Simulation summary

rev-vdW-DF2 run on W-Mo compound WMo2 (space group #12), sheared by +1.8% between the [010] and [001] axes finished: density of states within about 0.2 eV of the Fermi level = 0.561 states/eV per atom